Calculated properties

gaseous AlMe2(NMe2), name: (dimethylamido)dimethylaluminium by ωB97M-V//ωB97X-D3(BJ) => vertical IP 8.15 eV
*Rh(C2H5)(CO)2 + *H → *Rh(CO)2 + *C2H6 on the mixed Al/Rh-terminated RhAl(110) surface by rev-vdW-DF2 (remark: this method puts whole depositions too far uphill) => ΔrE for separately adsorbed species -0.52 eV
W on Ga's site with added H near the interface of amorphous SiO2 on amorphous InGaZnO4 (model 2), 2.5 Å into the amorphous InGaZnO4 from interface 1 by hybrid DFT (HSE06) (remark: one site in one model; includes a wider rearrangement of the stack; the passivant doesn't stay bonded at the defect; an unsure charge correction; its depth differs with its charge; not checked against measurements) => energy change on passivation, atoms exchanged with H2 molecules, Fermi level at midgap of amorphous InGaZnO4 (negative if exothermic) -2.33 eV
adsorbate-free Mo(110), Si atom (in ClH2Si; bonded to 2 H and Cl, and to 3 Mo of the surface) of the adsorbed product of the step SiH2Cl2 → SiH2Cl* + Cl*, surface coverage 0.89 nm⁻² by RPBE ΔSCF on r2SCAN+rVV10 geometries (remark: its lab check passed, but had no case like this; the product may have lower forms) => Si 2p3/2 binding energy (referenced to the Fermi level, calibrated to one measured line) 100.36 eV
TiTaN2 [I4_1/amd], Cu diffusing by the vacancy mechanism, ordered alloy, substitutional on the N site, paired with a N vacancy by HSE06 on r2SCAN geometries (remark: not checked against measurements; a hybrid on so coarse a k-mesh is unreliable in a metal; activation energies built on it missed their lab check) => diffusion barrier along [010] 2.36 eV
subsurface interstitial F under the Al-terminated θ-CuAl2(001) surface, the most weakly bound atom of an adsorbed layer of 5.5 F atoms/nm² (4 per cell), with the others left on the surface, most stable site up to 2.15 Å deep by rev-vdW-DF2 => Δr_max of the host atoms (due to all F in the cell) 0.65 Å, E_strain of the host lattice (whole cell, due to all F atoms) 1.38 eV
amorphous InGaZnO_x (In/Ga/Zn molar ratio 10/1/1), In atom (bonded to 5 O; to 6 O without the defect; 2.24 Å from the defect) at an O vacancy holding one H (charge -1; as H on metal; the missing O was bonded to 3 In; nearest metals Ga at 1.6 Å, In at 2.1 Å, In at 2.1 Å, In at 2.2 Å and In at 3.9 Å) by HSE06 on r2SCAN geometries (remark: such values missed their lab check, which had only other elements; a learned potential made the glass; it may ionize in a larger cell; metals trap two of the electrons, and in HSE06 such forms are almost never as stable as charge +1) => ¹¹⁵In quadrupolar coupling constant C_Q -269 MHz
[010](401) symmetrical tilt boundary in rutile-type TiO2 by DFT (r2SCAN) (remark: may depend on the cell's size; a lower structure may exist; the boundary is a wide layer) => distance of closest approach between O atoms 2.34 Å, minimum O-Ti distance 1.77 Å, distance of closest approach between Ti atoms 2.89 Å
gaseous GeEt3Cl, name: chlorotriethylgermane by ωB97X-D3(BJ) => center–ligand internuclear distance R(Ge–C) 1.947 Å, Ge–Cl interatomic distance 2.184 Å, angle between two Ge–C bonds 113 degrees, θ_min(C–Ge–Cl) 105 degrees, θ_max(C–Ge–Cl) 106 degrees
freestanding rutile-type SnO2 (P42/mnm) nanosheet with (101) faces and a thickness of 6 cation layers, O → 2 F substitution, 1 per 27 Å² on each side by r2SCAN+rVV10 (remark: not checked against measurements) => ⟨q_Bader⟩ of cations in cation layer 1 (surface layer = 1, average of both faces) 2.60 e, ⟨q_Bader⟩ of cations in cation layer 2 (surface layer = 1, average of both faces) 2.60 e, ⟨q_Bader⟩ of cations in cation layer 3 (surface layer = 1, average of both faces) 2.60 e
reaction Mo(N(CH3)2)4(NH2)* → Mo(HN(CH3)2)(N(CH3)2)3(NH)* on Mo/N-terminated β-Mo2N(001) by harmonic transition-state theory on RPBE//rev-vdW-DF2 => log10(k1/s⁻¹), forward step, T = 200 °C 0.1, log10(k1/s⁻¹), forward step, T = 300 °C 2.3, log10(k1/s⁻¹), forward step, T = 400 °C 3.8, 300 °C reverse rate constant, log10(k/s⁻¹) -0.6
ferroelectric orthorhombic hafnium(IV) oxide, substitutional Nb on the Hf site (Nb_Hf), chemical potentials referenced to the elemental phases by rev-vdW-DF2 with HSE06 band edges (remark: not checked against measurements) => ΔHf (EF = E_VBM + Eg/2) 2.49 eV, lowest-formation-energy charge state at midgap 1 e
vacancy-compensated Sr-doped Pca2₁ HfO2, Sr on 3.12% of cation sites and vacancies on 1.56% of O sites, (111)-oriented film at -1% biaxial strain, single Hf31SrO63 special quasirandom structure by r2SCAN+rVV10 => mean BEC of Sr 2.66 e, mean BEC of Hf 5.17 e, mean BEC of O -2.59 e
NbPtGe [Pnma], r2SCAN structure, axes b < a < c by DFT (r2SCAN) => ballistic conductance per unit area across the (001) plane 0.394 ×10¹⁵ S/m², ballistic conductance per unit area across the (100) plane 0.366 ×10¹⁵ S/m², ballistic conductance per unit area across the (010) plane 0.362 ×10¹⁵ S/m², ballistic conductance per unit area across the (110) plane 0.357 ×10¹⁵ S/m², ballistic conductance per unit area across the (101) plane 0.380 ×10¹⁵ S/m², ballistic conductance per unit area across the (011) plane 0.359 ×10¹⁵ S/m²
Ru self-adatom on hcp Ru(10-11), in a larger cell of 144 sites, ideal cut, lowest-energy termination by DFT (PBEsol) (remark: the same calculation in r2SCAN missed its lab check) => diffusion barrier Em along [010] 1.10 eV, migration energy perpendicular to [010] 1.11 eV
bcc columbium, migration of the Re_Nb–V_Nb pair, path: the lowest for long-range travel by DFT (r2SCAN) (remark: the same calculation in PBEsol missed its lab check) => volume of migration, defined as +∂Em/∂p -0.2 Å3, dE_m/dε for in-plane biaxial strain, (110) plane (ε > 0 in tension, min. over orientations) -50 meV/%, rate of change of the diffusion barrier with equibiaxial tensile strain in the (110) plane, highest value over orientations 52 meV/%, strain coefficient of the migration energy under uniaxial tension along [100] 1 meV/%
vapor-phase Si(OH)2 splitting into neutral Si(OH) and OH fragments by PBE0-D3(BJ)//ωB97X-D3(BJ) (remark: not checked against measurements) => dissociation energy at 0 K 5.18 eV
beta-trisilicon tetranitride [P6_3/m], Si self-interstitial (Si_i), charge +3, spin 1/2, about Cs symmetry, nucleus: N with 3 Si at 1.76 to 1.80 Å, 2.29 Å from the atom with the most spin by hybrid DFT (HSE06) => principal component of A(¹⁴N) with the smallest absolute value 13.2 MHz, principal component of A(¹⁴N) with the second-largest magnitude 13.3 MHz, principal ¹⁴N hyperfine coupling constant of largest magnitude 33.4 MHz, core-polarization correction to the ¹⁴N Fermi-contact hyperfine coupling -6.42 MHz
a-SiCN:H with 39 at.% H (modeled as Si36N22C28H54), reaction Si-CH3 + HBr → Si-Br + CH4 of one molecule with one Si-CH3 bond, 3-bond average, typical sites by PBE0-D3(BJ) on r2SCAN+rVV10 geometries (remark: barely checked against measurements; the glass is a bond-switching model; probably about 0.2 eV too low, to judge by coupled cluster on molecules; at some sites a higher saddle may lie on the way) => energy of the transition state with respect to the separated reactants (free molecule and glass) 1.00 eV, energy barrier relative to the most stable pre-reaction complex at the bond 1.26 eV
densified vitreous SiO2, one H2O molecule, passing through a ring of 10 Si and 10 O at one periodic cell's bottleneck, centred 1.91 Å from the nearest atom of the undisturbed structure, closest contact 1.69 Å between H of the gas and O of the glass by r2SCAN on r2SCAN+rVV10 geometries (remark: not checked against measurements; the glass is a bond-switching model) => overall permeation barrier along the optimal minimum-energy path (MEP) through the glass, referenced to the isolated gas species 0.73 eV, ETS − E_min for diffusion (TS: highest point of the easiest path through the glass, min: lowest-energy site) 1.13 eV
amorphous oxide of In and Ga in the atomic ratio 1:1, In atom (with a share of the trapped electrons; neighbours O at 2.11 and 2.18 Å; nearest metal In at 2.83 Å; 1.76 Å from the defect) at an O vacancy holding one H (charge -1; as H on metal; the missing O was bonded to 2 In and 1 Ga; nearest metals In at 1.8 Å, In at 2.1 Å, Ga at 2.1 Å, In at 3.7 Å and Ga at 3.7 Å) by DFT (r2SCAN) (remark: such values missed their lab check, which had only other elements; a learned potential made the glass; metals trap two of the electrons, and in HSE06 such forms are almost never as stable as charge +1) => ¹¹⁵In quadrupolar coupling constant C_Q -503 MHz, quadrupolar asymmetry parameter ηQ 0.88
low-density a-InGaZnO4 (ρ = 4.75 g/cm³), O atom (bonded to 1 In, 1 Ga and 1 Zn; 3.85 Å from the defect) at interstitial H (charge +1; as a hydroxyl; nearest metals In at 2.5 Å, In at 2.5 Å, Zn at 2.6 Å, In at 2.7 Å and In at 2.7 Å) by DFT (r2SCAN) (remark: not checked against measurements; a learned potential made the glass; without the cell's charged background, about 0.2 eV higher per unit of positive charge; with the core hole its sign may differ) => initial-state O 1s core-level binding energy shift relative to the O average in the defect-free film -0.05 eV, O 1s binding energy shift in the initial-state approximation, relative to the same atom without the defect 0.23 eV
dissociation of adsorbed RhO into adsorbed Rh and O on Rh(211) by rev-vdW-DF2 (remark: this method missed its lab check) => activation barrier relative to the adsorbed reactant 0.64 eV
SiC (carborundum) [P6_3mc], substitutional Sc on the Si site at the (4,4) quadruple Shockley stacking fault on the (0001) plane, 4H, Zhdanov sequence running toward the Si face, q = -1, with respect to the same defect at the bulk cubic site on the polar fault's low-energy side by r2SCAN (VASP) (remark: not checked against measurements; uncertain by about 0.01 eV from the potential step across the fault) => site energy at 0.9 Å from the fault center toward the anion face (hexagonal stacking) 0.383 eV, relative energy of the site with local cubic stacking 1.6 Å from the fault midplane on the cation-face side 0.148 eV, segregation energy E_seg (negative if favorable) in locally cubic stacking, 3.5 Å from the fault center on the anion-face side 0.395 eV, relative energy of the site with local cubic stacking 4.1 Å from the fault midplane on the cation-face side 0.359 eV, segregation energy in a hexagonally stacked layer 14.2 Å from the fault centre towards the cation face 0.257 eV